Ti$_{3}$NbS$_{8}$ [P$\bar{3}$m1] by GFN1-xTB (tight binding) (remark: doubtful: it relaxed to a cell whose proportions differ from the given one's by over 8%) -> volume per atom 17 A^3/atom